Computed values

TiHfC2 [I41/amd] by r²SCAN → volume 11.4 Å³/atom
Al3GaP4 [P-43m] by PET-OMAD-S (machine-learned potential) → volume 20.4 Å³/atom